We ran HSE06 ΔSCF on r2SCAN geometries on a Zn atom (with a share of the trapped electrons; neighbours O at 1.97, 1.98 and 2.19 Å; nearest metal In at 2.62 Å; 2.77 Å from the defect) at interstitial H (charge -1; as a hydroxyl; nearest metals Zn at 2.4 Å, Ga at 2.4 Å, In at 2.7 Å, Zn at 2.8 Å and Zn at 2.8 Å) in amorphous In-Ga-Zn oxide (In:Ga:Zn = 1:3:2) (remark: not checked against measurements; a learned potential made the glass; metals trap two of the electrons, and in HSE06 such forms are almost never as stable as charge +1; without the cell's charged background, about 0.2 eV higher per unit of positive charge) and found that its core-level Zn 2p binding-energy shift (relative to its element's mean in the defect-free film) is -0.12 eV.
When the reaction O-H* + TiCl4 → O-TiCl3* + HCl (first ligand exchange) on Ge(100)-(2×1), with one OH and one H on each dimer, and every OH on the same side of the row (1.28 nm² cell) is calculated with r2SCAN+rVV10, the H-Cl distance at the transition state (a bond that the reaction forms) is 1.62 Å, the Ti-O distance at the transition state (a bond that the reaction forms) is 1.86 Å, the O-H distance at the transition state (a bond that the reaction breaks) is 1.14 Å, the Ti-Cl distance at the transition state (a bond that the reaction breaks) is 3.05 Å and the lower bound on the transition state's imaginary frequency is 182 cm-1.
We ran optB88-vdW//rev-vdW-DF2 on the surface step HI* + O* → OH* + I* on an Mo(110) slab carrying 10.7 preadsorbed O atoms per nm² (1.12 nm² surface supercell) (remark: the same calculation in rev-vdW-DF2 missed its lab check on clean surfaces' barriers; the layer has a lower arrangement that the search missed) and found that its activation barrier from the separately adsorbed reactants is 0.66 eV, its reverse activation barrier from the separately adsorbed products is 1.88 eV and its energy of the transition state less that on the clean surface, both relative to the gas is 1.11 eV.
We ran LAK on r2SCAN geometries on an O atom (bonded to 2 In and 2 Zn; 2.96 Å from the defect) at an O vacancy with one H 3.3 Å away (charge -1; as H on metal; the missing O was bonded to 3 In and 1 Zn; the metals nearest to the vacant site are In at 1.8 Å, In at 1.9 Å, In at 2.0 Å, In at 3.4 Å and In at 3.5 Å) in amorphous InZnO_x (In/Zn = 2/1) (remark: such values missed their lab check; a learned potential made the glass; metals trap two of the electrons, and in HSE06 such forms are almost never as stable as charge +1; the sign means little, as η is near 1) and found that its quadrupole coupling C_Q of ¹⁷O is 2.70 MHz.
We ran r2SCAN+rVV10 on the reaction B(C2H5)3(g) → B(C2H5)2* + C2H5* (dissociative adsorption; B(C2H5)2 goes to the N atom and C2H5 to the Al atom) at two bonded surface atoms (bare Al and bare N) on clean AlN(10-10) slab (1.23 nm² surface cell) and found that its zero-point correction to the activation barrier (from the adsorbed state) is -0.02 eV, its zero-point correction to the transition-state energy (relative to the separated reactants) is -0.01 eV, its zero-point correction to the adsorption energy before reaction is 0.01 eV and its zero-point correction to the reaction energy (from the separated reactants to the product) is -0.01 eV.
We ran harmonic transition-state theory on rev-vdW-DF2 on CH₃* → CH₂* + H* on Si-terminated PtSi(011) (b < a < c) with 15.8 Si nm⁻² preadsorbed (1.58 nm² surface supercell) (remark: this method missed its lab check on clean surfaces' barriers; the surface itself rearranges; the layer rearranges into a lower form than its reference; an adsorbed state may be short-lived; the barrier may be too high, as the path starts above the reactants' lowest state; the search may have missed a lower arrangement of the layer) and found that its log10 of the backward rate constant in s⁻¹ (300 °C, per site at unit coverages) is -4.1.
When a surface Ir atom (bonded to 9 Ir, and to N of the adsorbate; 0.2 Å above the adsorbate-free surface's top heavy atom; one of 2 alike) beside intact adsorbed Zr(NEtMe)4 on adsorbate-free Ir (111) facet (coverage = 0.63/nm2) is calculated with PBEsol ΔSCF on r2SCAN+rVV10 geometries (remark: its lab check passed, but had no case like this), the core-level Ir 4f7/2 binding energy (from the Fermi level, calibrated to one measured line) is 60.70 eV and the core-level Ir 4f7/2 binding-energy shift (relative to the substrate's own line) is -0.11 eV.
We ran CCSD(T)//ωB97X-D3(BJ) on the gas-phase dissociative electron attachment e⁻ + Si(iBu)Cl3 → Si(iBu)Cl2⁻ + Cl (remark: not checked against measurements) and found that its thermochemical threshold energy at 0 K is 2.52 eV.
We ran rev-vdW-DF2 on SiHI₂* on Si-terminated CoSi₂(111) at a preadsorbed EtCp coverage of 3.4 nm⁻² (1.49 nm² surface supercell) (remark: the layer has a lower arrangement that the search missed) and found that its net Bader charge on the adsorbate is -0.16 e, its work function change on adsorption is 0.48 eV and its highest harmonic wavenumber of the adsorbate is 2063 cm-1.
We ran HSE on the F–Y complex (F_O–Y_Hf) in monoclinic HfO₂ (charge +1, spin 1/2, on the O site with 3 Hf at a mean 2.08 Å, about C1 symmetry, nucleus: O with 3 Hf at 2.06 to 2.17 Å, 2.51 Å from the atom with the most spin) and found that its principal ¹⁷O hyperfine value (smallest in size) is -0.13 MHz, its principal ¹⁷O hyperfine value (middle in size) is -0.21 MHz, its principal ¹⁷O hyperfine value (largest in size) is -87.7 MHz and its core-polarization part of the isotropic ¹⁷O hyperfine coupling is 24.9 MHz.
When the gas-phase dissociation MoCl3(NCMe) → MoCl3 + MeCN (NCMe: acetonitrile) is calculated with CCSD(T)//ωB97X-D3(BJ) (remark: not checked against measurements), the bond dissociation energy at 0 K is 0.75 eV.
We ran r2SCAN+rVV10 on the band of the O-H stretch of hydrogen-bonded OH bonded to Si (one mode per cell) at the reacting site after the step O-H* + O-HfI3* → (O)2HfI2* + HI (earlier: HfI4 binds at O-H and loses I as HI) on amorphous SiO2 with 4.1 OH per nm² (1.5 nm² cell) (remark: one small patch, and a learned potential made the glass; the product may have lower forms) and found that its mean length of the stretching bonds is 0.972 Å, its Cartesian force constant between the bond's two atoms (along the bond) is 44.1 eV/Å² and its hydrogen-bond length from H to O is 1.80 Å.